Relaxed structures from a DFT study of a Si vacancy near the interface of SiO2 on Si(111)

They can include metastable forms and reference structures, such as a clean host or a free molecule. Learned potentials proposed many of the starting structures, and made any amorphous part.

A periodic cell (H6O85Si181), relaxed in HSE06:
272
Lattice="11.5491 0 0 0 13.3358 0 -0.2515 0.7446 30.4363" pbc="T T T"
Si 9.505 3.591 0.571
Si 7.566 0.186 0.67
Si 11.407 0.264 0.723
Si 9.555 10.237 0.7
Si 5.569 10.31 0.703
Si 3.742 0.373 0.806
Si 1.914 3.433 0.772
Si 5.629 3.575 0.849
Si 3.701 6.894 0.772
Si 11.533 6.874 0.757
Si 1.814 10.253 0.758
Si 7.585 6.82 0.876
Si 7.604 2.442 1.413
Si 7.555 9.137 1.358
Si 11.416 2.489 1.477
Si 1.827 5.688 1.549
Si 9.574 5.766 1.523
Si 3.717 9.121 1.538
Si 11.454 9.112 1.523
Si 1.813 12.499 1.465
Si 5.631 12.497 1.521
Si 9.501 12.455 1.492
Si 5.62 5.79 1.609
Si 3.775 2.479 1.782
Si 7.59 2.442 3.796
Si 7.584 9.118 3.757
Si 1.808 12.476 3.837
Si 9.502 12.461 3.85
Si 11.41 2.473 3.861
Si 1.757 5.728 3.933
Si 5.632 5.787 3.944
Si 9.534 5.76 3.883
Si 3.739 9.108 3.887
Si 11.437 9.12 3.873
Si 5.644 12.464 3.87
Si 3.733 2.467 4.067
Si 9.491 1.353 4.635
Si 7.591 4.651 4.632
Si 1.804 7.985 4.644
Si 9.499 8.007 4.619
Si 3.718 11.345 4.647
Si 7.579 11.322 4.592
Si 11.433 11.36 4.634
Si 1.769 1.342 4.686
Si 5.685 1.336 4.676
Si 3.702 4.703 4.738
Si 5.686 8.023 4.654
Si 11.363 4.626 4.814
Si 7.588 11.286 6.943
Si 1.772 1.346 7.04
Si 5.668 1.331 7.012
Si 9.456 1.33 6.998
Si 7.554 4.639 6.998
Si 1.807 7.99 6.995
Si 5.703 8 7.012
Si 9.524 7.997 6.991
Si 3.731 11.336 7.005
Si 11.431 11.372 6.995
Si 3.656 4.707 7.051
Si 11.258 4.58 7.237
Si 5.594 3.583 7.726
Si 7.572 13.487 7.729
Si 3.725 0.234 7.781
Si 11.385 0.262 7.816
Si 1.75 3.57 7.834
Si 3.755 6.93 7.788
Si 7.625 6.859 7.801
Si 11.438 6.873 7.809
Si 1.79 10.229 7.765
Si 5.672 10.22 7.772
Si 9.527 10.228 7.769
Si 9.226 3.398 8.126
Si 5.741 3.614 10.045
Si 3.771 0.26 10.141
Si 7.62 0.261 10.057
Si 3.865 6.994 10.125
Si 5.775 10.228 10.12
Si 1.815 10.326 10.112
Si 9.586 10.288 10.129
Si 11.35 0.501 10.162
Si 1.872 3.641 10.166
Si 7.824 6.745 10.157
Si 0.016 6.937 10.157
Si 7.85 2.587 10.434
Si 3.836 2.508 10.879
Si 11.317 2.889 10.914
Si 9.858 5.529 10.919
Si 5.777 5.814 10.89
Si 1.977 5.866 10.921
Si 7.73 9.067 10.903
Si 3.788 9.229 10.874
Si 5.729 12.472 10.904
Si 9.526 12.535 10.934
Si 1.767 12.59 10.873
Si -0.061 9.166 10.958
Si 7.842 2.568 12.929
Si -0.021 2.577 13.22
Si 3.898 2.576 13.208
Si 5.762 5.822 13.246
Si 9.695 5.855 13.233
Si 3.814 9.206 13.209
Si 1.856 12.499 13.211
Si 1.952 5.856 13.281
Si -0.047 9.177 13.324
Si 7.699 9.18 13.257
Si 5.757 12.525 13.256
Si 9.537 12.536 13.302
Si 1.948 1.429 13.796
Si 5.878 1.48 13.847
Si 7.755 4.723 13.867
Si 5.745 8.074 13.921
Si 9.625 1.455 14.039
Si 1.924 8.081 14.048
Si 3.807 11.418 14.004
Si 0.034 4.754 14.09
Si 9.575 8.047 14.12
Si -0.088 11.421 14.051
Si 7.634 11.383 14.145
Si 3.846 4.759 14.17
Si 1.975 1.405 16.08
Si 5.833 1.477 16.22
Si 7.757 4.684 16.19
Si 5.735 8.079 16.236
Si 9.649 1.462 16.442
Si 0.054 4.763 16.419
Si 1.932 8.086 16.398
Si 3.779 11.407 16.355
Si 11.406 11.403 16.405
Si 9.522 7.975 16.514
Si 3.836 4.763 16.612
Si 7.584 11.364 16.562
Si 3.892 13.675 16.919
Si 0.114 13.668 17.01
Si 5.871 3.676 17.113
Si 7.488 6.813 17.115
Si 1.805 10.329 17.082
Si 7.669 13.677 17.118
Si 1.881 3.484 17.164
Si 9.668 3.721 17.219
Si 0.012 6.984 17.179
Si 5.593 10.195 17.245
Si 3.901 7.085 17.285
Si 9.516 10.2 17.286
H 3.909 0.468 18.398
O 0.566 0.5 18.594
O 7.472 0.54 18.743
O 1.611 3.001 18.736
O 6.2 3.885 18.727
O 6.943 6.468 18.658
O 1.668 10.35 18.712
O 9.752 3.939 18.861
O 4.179 7.476 18.887
O 5.288 9.88 18.858
O 9.544 9.992 18.933
Si 1.233 1.638 19.531
Si 0.214 6.867 19.504
Si 6.598 5.187 19.62
Si 4.579 8.762 19.827
H 1.261 5.89 19.875
O 10.305 6.298 20.032
O 0.644 8.329 20.116
Si 1.653 9.608 20.137
O 7.985 11.706 20.101
Si 8.043 13.314 20.13
Si 9.557 4.855 20.195
O 2.55 1.056 20.262
O 9.556 13.812 20.33
O 7.966 4.955 20.443
Si 8.917 10.413 20.361
O 3.184 9.239 20.49
O 5.349 5.378 20.648
O 0.153 1.914 20.695
O 8.016 9.268 21.05
O 5.566 8.509 21.107
O 1.156 10.691 21.216
O 7.196 0.529 21.353
Si 10.658 0.913 21.417
O 10.087 10.742 21.4
O 10.158 4.183 21.515
O 4.756 1.381 21.557
Si 3.16 1.437 21.701
O -0.143 12.921 21.94
Si 6.739 9.16 22.04
Si -0.093 11.309 22.009
O 2.695 2.931 22.129
Si 5.198 5.502 22.259
Si 6.04 0.883 22.381
O 10.033 1.8 22.625
O 1.395 6.806 22.594
O 6.323 10.611 22.615
O 6.636 6.08 22.688
O 3.946 6.429 22.745
Si 10.434 3.363 22.863
O 2.642 13.753 22.855
O 5.118 4.09 23.044
H 0.621 7.22 22.975
O 0.419 3.456 23.263
O 5.623 12.967 23.278
O 6.593 2.002 23.388
O 7.125 8.387 23.43
Si 1.984 3.378 23.52
O 0.023 10.83 23.534
Si 2.563 6.327 23.61
Si 6.049 11.556 23.889
Si 7.021 6.885 24.016
Si 5.974 3.272 24.14
O 9.668 4.013 24.111
O 2.472 4.791 24.062
Si 2.26 0.691 24.413
O 8.411 6.317 24.65
O 2.332 2.281 24.653
O 0.744 13.584 24.691
O 7.2 4.059 24.804
O 4.811 11.056 24.789
O 7.326 11.724 24.883
H 9.847 13.097 24.906
O 2.363 7.124 25.019
Si 0.714 10.564 24.957
O 2.293 10.864 24.957
Si 8.625 4.748 25.068
O 5.794 6.639 25.067
O 0.579 9.002 25.293
O 4.996 2.865 25.358
O 3.298 13.236 25.363
Si 3.54 11.651 25.585
Si 11.104 13.044 25.648
O -0.01 11.521 26.036
Si 1.456 7.914 26.101
Si 7.513 11.937 26.48
O 9.07 4.615 26.618
Si 5.715 6.271 26.649
Si 5.063 3.252 26.927
O 8.916 11.269 26.935
O 7.472 13.499 26.876
O 5.771 4.706 27.031
O 0.325 7.116 26.971
O 10.966 13.929 26.981
O 7.016 7.022 27.192
O 2.445 8.559 27.21
O 3.754 11.422 27.175
O 4.346 6.793 27.292
O 6.343 11.189 27.273
O 3.616 3.313 27.619
O 5.895 2.121 27.709
O 8.462 2.377 27.812
O 10.907 3.123 27.809
O 10.614 9.349 27.818
O 1.551 1.771 27.949
Si 9.394 3.677 27.9
Si 7.267 1.331 27.971
Si 4.989 10.807 28.025
Si -0.045 1.64 28.067
O 9.454 7.024 28.095
Si 10.89 7.762 28.091
Si 3.72 8.051 28.065
O 4.836 9.207 28.103
Si 9.296 10.246 28.125
Si 7.961 7.598 28.327
O 8.062 9.208 28.306
Si 2.67 2.633 28.725
O 9.195 4.391 29.346
O 7.264 0.735 29.468
O 11.076 1.078 29.518
O 9.463 11.078 29.494
O 5.05 11.351 29.534
O 3.486 1.572 29.649
O 1.96 3.806 29.613
O -0.028 7.584 29.561
O 3.325 7.625 29.563
O 7.286 7.173 29.713
H 1.575 10.957 29.703
H 5.211 4.34 29.806

A periodic cell (H6O85Si181, net moment 2 μB), relaxed in HSE06:
272
Lattice="11.5491 0 0 0 13.3358 0 -0.2515 0.7446 30.4363" pbc="T T T"
Si 9.573 3.597 0.572
Si 7.641 0.2 0.685
Si 11.474 0.268 0.715
Si 9.613 10.249 0.695
Si 1.884 10.252 0.742
Si 5.632 10.321 0.695
Si 3.81 0.376 0.803
Si 1.989 3.437 0.779
Si 0.056 6.874 0.755
Si 3.802 6.897 0.787
Si 5.72 3.584 0.872
Si 7.652 6.832 0.884
Si 7.617 9.151 1.365
Si 7.689 2.453 1.451
Si 11.489 2.49 1.47
Si 1.923 5.699 1.523
Si 9.641 5.773 1.519
Si 3.788 9.129 1.534
Si 11.518 9.114 1.496
Si 1.882 12.498 1.45
Si 5.703 12.507 1.521
Si 9.572 12.464 1.503
Si 5.721 5.787 1.663
Si 3.856 2.483 1.779
Si 7.695 2.455 3.843
Si 11.505 2.471 3.847
Si 7.651 9.136 3.766
Si 11.507 9.109 3.843
Si 1.883 12.47 3.82
Si 1.907 5.745 3.891
Si 9.629 5.765 3.881
Si 3.816 9.118 3.878
Si 5.724 12.477 3.873
Si 9.581 12.471 3.864
Si 5.782 5.773 4.006
Si 3.831 2.465 4.065
Si 1.883 7.992 4.621
Si 9.566 8.012 4.607
Si 7.652 11.341 4.614
Si 11.508 11.339 4.601
Si 3.796 11.354 4.64
Si 1.862 1.336 4.668
Si 5.781 1.344 4.695
Si 9.596 1.361 4.671
Si -0.031 4.657 4.709
Si 3.832 4.7 4.74
Si 5.756 8.03 4.656
Si 7.751 4.635 4.766
Si -0.043 11.312 6.949
Si 1.866 1.333 7.017
Si 5.765 1.339 7.034
Si 9.611 1.349 7.047
Si 1.89 7.996 6.971
Si 5.761 8.017 7.005
Si 9.576 8.008 6.978
Si 3.801 11.347 6.997
Si 7.658 11.339 6.971
Si -0.01 4.654 7.072
Si 3.871 4.699 7.052
Si 7.83 4.601 7.197
Si 1.867 10.216 7.748
Si 3.808 0.238 7.783
Si 7.675 0.214 7.783
Si 1.943 3.575 7.767
Si 5.796 3.569 7.792
Si -0.039 6.907 7.768
Si 3.82 6.923 7.78
Si 7.674 6.884 7.806
Si 5.734 10.243 7.78
Si 9.576 10.23 7.763
Si -0.052 13.507 7.76
Si 9.804 3.443 8.171
Si 3.76 0.271 10.143
Si 11.402 0.288 10.093
Si 1.781 3.594 10.088
Si 5.691 3.603 10.115
Si 3.773 6.937 10.12
Si -0.056 6.95 10.117
Si 1.812 10.273 10.095
Si 5.69 10.259 10.131
Si 9.548 10.263 10.125
Si 7.604 13.559 10.122
Si 7.625 6.932 10.154
Si 11.188 2.63 10.498
Si 7.575 2.433 10.877
Si 3.742 2.517 10.878
Si 1.854 5.812 10.891
Si 5.683 5.816 10.914
Si 9.575 5.88 10.899
Si 3.742 9.167 10.872
Si 7.625 9.168 10.925
Si 11.455 9.159 10.944
Si 1.8 12.503 10.861
Si 5.676 12.473 10.933
Si 9.511 12.479 10.942
Si 11.289 2.58 12.959
Si 7.606 2.487 13.206
Si 3.747 2.557 13.211
Si 1.839 5.829 13.247
Si 9.543 5.87 13.225
Si 3.725 9.178 13.206
Si 1.781 12.482 13.197
Si 5.651 5.816 13.266
Si 11.42 9.148 13.316
Si 7.609 9.189 13.279
Si 5.669 12.504 13.291
Si 9.469 12.503 13.31
Si 1.735 1.447 13.676
Si 7.628 4.718 13.918
Si 5.659 8.068 13.939
Si 5.654 1.424 13.998
Si 9.524 1.419 14.046
Si -0.107 4.716 13.965
Si 1.835 8.046 14.036
Si 3.719 11.389 14.004
Si 11.394 11.392 14.048
Si 9.476 8.046 14.14
Si 3.725 4.744 14.161
Si 7.554 11.377 14.176
Si 1.815 1.405 15.98
Si 7.651 4.68 16.232
Si 5.665 1.435 16.341
Si -0.065 4.716 16.321
Si 5.653 8.066 16.253
Si 3.687 11.372 16.349
Si 9.564 1.432 16.446
Si 1.844 8.049 16.387
Si 11.336 11.382 16.403
Si 9.439 7.97 16.533
Si 3.729 4.752 16.599
Si 7.508 11.349 16.592
Si 3.694 13.641 16.905
Si 0.027 13.647 17.012
Si 1.771 3.466 17.102
Si 5.754 3.664 17.136
Si 7.407 6.81 17.149
Si -0.077 6.929 17.138
Si 1.724 10.288 17.076
Si 7.57 13.661 17.134
Si 9.575 3.692 17.204
Si 3.816 7.069 17.293
Si 5.511 10.183 17.261
Si 9.454 10.193 17.305
H 3.554 13.739 18.376
O 0.546 0.472 18.578
O 1.52 2.989 18.678
O 6.082 3.898 18.745
O 6.873 6.479 18.699
O 1.623 10.306 18.708
O 7.439 0.541 18.763
O 9.706 3.908 18.843
O 4.112 7.456 18.894
O 5.206 9.867 18.872
O 9.528 10.009 18.954
Si 1.195 1.631 19.503
Si 0.145 6.811 19.469
Si 6.527 5.181 19.637
Si 4.515 8.739 19.841
H 1.186 5.83 19.851
O 10.235 6.263 20.015
O 0.586 8.272 20.072
Si 1.588 9.554 20.127
O 7.937 11.696 20.112
Si 8.021 13.303 20.138
O 2.533 1.1 20.24
Si 9.497 4.816 20.18
O 9.545 13.774 20.323
O 7.905 4.904 20.427
Si 8.875 10.409 20.377
O 3.116 9.197 20.507
O 0.124 1.891 20.679
O 5.296 5.378 20.683
O 7.967 9.249 21.028
O 5.514 8.507 21.119
O 1.076 10.63 21.203
O 7.201 0.539 21.369
Si 10.642 0.884 21.411
O 4.754 1.389 21.537
O 10.105 4.149 21.5
O 10.017 10.736 21.451
Si 3.157 1.467 21.677
O -0.154 12.895 21.934
Si 6.704 9.152 22.037
Si -0.136 11.283 22.021
O 2.709 2.964 22.11
Si 5.184 5.507 22.294
Si 6.029 0.893 22.378
O 10.017 1.772 22.619
O 1.409 6.887 22.608
O 6.313 10.608 22.62
O 6.641 6.068 22.686
Si 10.418 3.337 22.844
O 3.95 6.45 22.784
O 2.637 13.781 22.83
H 0.626 7.287 22.986
O 5.102 4.105 23.093
O 0.412 3.43 23.207
O 5.612 12.972 23.267
O 6.581 2.011 23.385
O 7.118 8.381 23.42
Si 1.974 3.394 23.494
O 0.02 10.822 23.549
Si 2.554 6.359 23.624
Si 6.054 11.568 23.887
O 2.415 4.818 24.044
Si 7.04 6.878 24.007
O 9.684 3.993 24.109
Si 5.984 3.276 24.159
Si 2.268 0.713 24.392
O 2.336 2.304 24.63
O 8.436 6.311 24.63
O 0.755 13.597 24.675
O 7.222 4.054 24.81
O 4.825 11.071 24.799
O 7.34 11.751 24.871
H 9.862 13.114 24.911
O 2.38 7.135 25.045
Si 0.729 10.578 24.967
O 2.306 10.886 24.959
Si 8.65 4.745 25.064
O 5.826 6.63 25.07
O 0.606 9.02 25.323
O 3.309 13.259 25.341
O 5.027 2.855 25.388
Si 3.553 11.677 25.584
Si 11.123 13.064 25.645
O 0.01 11.544 26.043
Si 1.475 7.922 26.126
Si 7.54 11.954 26.468
O 9.11 4.629 26.612
Si 5.751 6.274 26.652
O 8.938 11.271 26.922
O 7.515 13.512 26.882
Si 5.11 3.257 26.95
O 5.817 4.713 27.046
O 0.333 7.118 26.971
O 11 13.957 26.972
O 7.047 7.037 27.195
O 3.774 11.459 27.177
O 4.378 6.8 27.28
O 2.458 8.549 27.253
O 6.365 11.214 27.26
O 3.662 3.324 27.634
O 5.946 2.133 27.738
O 8.514 2.389 27.794
O 10.957 3.143 27.811
O 10.637 9.356 27.832
O 1.596 1.777 27.948
Si 9.441 3.692 27.895
Si 7.323 1.344 27.98
Si 5.015 10.83 28.012
Si 0 1.656 28.063
O 9.475 7.035 28.12
Si 10.913 7.768 28.101
Si 3.768 8.057 28.066
O 4.866 9.229 28.063
Si 9.32 10.26 28.122
Si 7.983 7.616 28.336
O 8.085 9.226 28.31
Si 2.717 2.631 28.73
O 9.239 4.394 29.348
O 7.344 0.761 29.482
O 11.121 1.084 29.511
O 9.491 11.103 29.486
O 5.093 11.355 29.529
O 3.539 1.568 29.645
O 2.014 3.803 29.62
O 0.022 7.578 29.557
O 3.446 7.625 29.578
O 7.304 7.195 29.721
H 1.652 10.954 29.687
H 5.325 4.363 29.827

A periodic cell (H6O85Si181, charge -1, net moment 1 μB), relaxed in HSE06:
272
Lattice="11.5491 0 0 0 13.3358 0 -0.2515 0.7446 30.4363" pbc="T T T"
Si 9.53 3.607 0.568
Si 7.592 0.197 0.664
Si 11.43 0.275 0.718
Si 9.576 10.247 0.694
Si 5.592 10.321 0.709
Si 3.764 0.385 0.807
Si 1.941 3.446 0.764
Si 5.656 3.59 0.842
Si 0.014 6.892 0.752
Si 3.739 6.918 0.758
Si 1.841 10.268 0.761
Si 7.608 6.841 0.87
Si 7.629 2.455 1.407
Si 7.578 9.155 1.372
Si 11.443 2.5 1.465
Si 1.874 5.709 1.518
Si 9.599 5.787 1.506
Si 3.743 9.137 1.549
Si 11.479 9.128 1.522
Si 1.836 12.514 1.47
Si 5.657 12.512 1.522
Si 9.525 12.463 1.486
Si 5.647 5.806 1.604
Si 3.801 2.494 1.778
Si 7.624 2.459 3.792
Si 11.444 2.487 3.845
Si 7.611 9.14 3.772
Si 1.834 12.492 3.843
Si 9.53 12.474 3.843
Si 1.831 5.755 3.89
Si 5.672 5.801 3.937
Si 9.571 5.779 3.865
Si 3.771 9.129 3.897
Si 11.466 9.136 3.874
Si 5.675 12.484 3.874
Si 3.767 2.48 4.066
Si 9.524 1.361 4.626
Si 7.628 4.671 4.626
Si 1.838 8.002 4.64
Si 9.528 8.021 4.619
Si 7.607 11.346 4.611
Si 11.457 11.374 4.637
Si 1.799 1.359 4.687
Si 5.72 1.355 4.684
Si 3.751 4.715 4.746
Si 11.447 4.669 4.726
Si 5.715 8.034 4.661
Si 3.748 11.365 4.654
Si 5.705 1.349 7.025
Si 1.799 1.363 7.043
Si 9.5 1.39 6.983
Si 7.65 4.639 6.989
Si 1.841 8.008 6.994
Si 5.737 8.014 7.021
Si 9.551 8.011 6.993
Si 7.616 11.339 6.97
Si 3.758 11.358 7.014
Si 11.452 11.389 7.001
Si 11.364 4.629 7.096
Si 3.74 4.702 7.069
Si 7.617 0.212 7.77
Si 3.751 0.254 7.788
Si 11.399 0.283 7.808
Si 1.8 3.595 7.818
Si 5.69 3.59 7.763
Si 3.785 6.935 7.788
Si 7.656 6.857 7.795
Si 11.475 6.886 7.787
Si 1.814 10.245 7.762
Si 5.7 10.239 7.78
Si 9.544 10.242 7.771
Si 9.442 3.503 8.018
Si 7.584 0.282 10.115
Si 5.759 3.566 10.099
Si 0 6.906 10.146
Si 3.862 6.972 10.129
Si 5.762 10.209 10.132
Si 1.8 10.322 10.111
Si 9.574 10.281 10.134
Si 3.752 0.255 10.151
Si 11.304 0.527 10.156
Si 1.802 3.628 10.163
Si 7.831 6.701 10.154
Si 7.839 2.556 10.66
Si 3.791 2.511 10.872
Si 11.167 2.956 10.866
Si 9.862 5.444 10.899
Si 1.963 5.848 10.91
Si 5.771 5.784 10.892
Si 7.723 9.035 10.897
Si -0.077 9.14 10.943
Si 3.77 9.208 10.868
Si 5.706 12.45 10.912
Si 9.496 12.53 10.936
Si 1.728 12.597 10.86
Si 7.709 2.493 13.057
Si -0.105 2.571 13.183
Si 3.836 2.553 13.21
Si 5.737 5.801 13.25
Si 9.656 5.817 13.218
Si 3.782 9.183 13.205
Si 1.817 12.487 13.201
Si 1.917 5.833 13.273
Si -0.078 9.152 13.314
Si 7.673 9.16 13.253
Si 5.714 12.503 13.27
Si 9.507 12.523 13.307
Si 1.868 1.423 13.778
Si 5.774 1.437 13.942
Si 7.716 4.688 13.891
Si 5.716 8.054 13.919
Si 1.892 8.056 14.041
Si 3.765 11.394 13.996
Si 11.428 11.398 14.045
Si 9.568 1.435 14.068
Si -0.004 4.731 14.085
Si 9.542 8.012 14.106
Si 7.602 11.364 14.144
Si 3.811 4.741 14.164
Si 1.915 1.389 16.067
Si 7.718 4.669 16.21
Si 5.705 8.061 16.236
Si 5.747 1.439 16.296
Si 3.738 11.379 16.346
Si 0.017 4.741 16.415
Si 1.899 8.062 16.394
Si 11.376 11.384 16.402
Si 9.608 1.436 16.465
Si 9.49 7.958 16.505
Si 3.801 4.747 16.607
Si 7.553 11.346 16.563
Si 0.073 13.648 17.025
Si 3.805 13.636 16.953
Si 5.829 3.657 17.13
Si 7.459 6.799 17.124
Si 1.771 10.301 17.079
Si 7.621 13.658 17.134
Si 1.846 3.467 17.156
Si 9.632 3.7 17.225
Si -0.023 6.963 17.174
Si 5.561 10.178 17.241
Si 3.87 7.067 17.285
Si 9.488 10.182 17.282
H 3.752 13.713 18.432
O 0.55 0.474 18.608
O 1.59 2.984 18.734
O 6.162 3.883 18.745
O 6.922 6.471 18.678
O 1.646 10.326 18.713
O 7.441 0.517 18.765
O 9.731 3.923 18.87
O 4.156 7.462 18.891
O 5.26 9.869 18.86
O 9.53 9.976 18.934
Si 1.217 1.623 19.529
Si 0.185 6.852 19.497
Si 6.575 5.183 19.625
Si 4.557 8.749 19.826
H 1.229 5.872 19.873
O 10.279 6.286 20.041
O 0.622 8.309 20.123
Si 1.632 9.586 20.136
O 7.979 11.689 20.118
Si 8.032 13.296 20.14
Si 9.533 4.842 20.197
O 2.537 1.053 20.27
O 9.545 13.801 20.334
Si 8.909 10.394 20.363
O 7.942 4.939 20.451
O 3.163 9.219 20.497
O 0.142 1.903 20.7
O 5.329 5.378 20.66
O 5.548 8.508 21.112
O 8.004 9.253 21.053
O 1.144 10.673 21.218
Si 10.649 0.901 21.418
O 10.078 10.72 21.408
O 7.198 13.843 21.376
O 10.137 4.171 21.519
O 4.757 1.38 21.553
Si 3.16 1.44 21.698
O -0.153 12.907 21.939
Si 6.724 9.158 22.039
Si -0.103 11.296 22.008
O 2.703 2.936 22.129
Si 5.194 5.504 22.267
Si 6.035 0.88 22.385
O 10.027 1.787 22.63
O 1.395 6.817 22.596
O 6.316 10.612 22.617
O 6.636 6.079 22.685
O 3.946 6.433 22.757
Si 10.429 3.351 22.86
O 2.647 13.758 22.857
H 0.624 7.245 22.967
O 5.116 4.096 23.059
O 0.418 3.444 23.248
O 5.608 12.971 23.287
O 6.592 2.004 23.385
O 7.115 8.389 23.432
Si 1.982 3.379 23.515
O 0.021 10.83 23.538
Si 2.559 6.332 23.611
Si 6.048 11.559 23.89
Si 7.026 6.884 24.011
Si 5.98 3.273 24.143
O 9.677 4.004 24.116
O 2.457 4.795 24.058
Si 2.265 0.697 24.413
O 8.42 6.316 24.636
O 2.333 2.287 24.652
O 0.75 13.587 24.687
O 7.21 4.057 24.804
O 4.818 11.058 24.799
O 7.332 11.737 24.874
H 9.856 13.098 24.898
O 2.369 7.127 25.02
Si 0.721 10.571 24.956
O 2.299 10.876 24.957
Si 8.635 4.749 25.066
O 5.803 6.633 25.065
O 0.591 9.008 25.29
O 5.008 2.858 25.362
O 3.305 13.244 25.364
Si 3.546 11.66 25.59
Si 11.11 13.05 25.646
O -0.001 11.529 26.037
Si 1.468 7.923 26.101
Si 7.529 11.963 26.469
O 9.086 4.629 26.613
Si 5.729 6.268 26.648
Si 5.074 3.25 26.93
O 8.93 11.292 26.922
O 7.501 13.528 26.854
O 5.782 4.704 27.029
O 0.338 7.127 26.969
O 10.973 13.942 26.971
O 7.037 7.011 27.183
O 2.465 8.573 27.198
O 3.761 11.439 27.18
O 4.361 6.797 27.286
O 6.354 11.238 27.273
O 3.626 3.312 27.612
O 5.907 2.122 27.714
O 8.472 2.4 27.809
O 10.921 3.131 27.8
O 10.623 9.363 27.799
O 1.564 1.774 27.939
Si 9.412 3.693 27.898
Si 7.288 1.343 27.969
Si 3.75 8.071 28.044
O 4.874 9.22 28.042
Si 5.008 10.824 28.018
Si -0.032 1.647 28.062
O 9.468 7.04 28.099
Si 10.903 7.78 28.09
Si 9.304 10.259 28.107
Si 7.972 7.613 28.315
O 8.067 9.222 28.256
Si 2.682 2.633 28.723
O 9.219 4.412 29.339
O 7.293 0.735 29.458
O 11.091 1.078 29.508
O 3.369 7.675 29.548
O 9.468 11.076 29.483
O 5.063 11.337 29.535
O 3.499 1.573 29.643
O 1.978 3.811 29.602
O -0.004 7.614 29.552
O 7.289 7.213 29.701
H 1.608 10.971 29.706
H 5.235 4.356 29.798
